MACE-MPA-0 (machine-learned potential) gives BaAl2TiO6 (R32) a mean atomic volume of 11 Å^3/atom.
PBEsol gives orthorhombic GeSiCSn (Pmm2, No. 25) (pressurized to 3 GPa) a mean atomic volume of 17 Å^3/atom.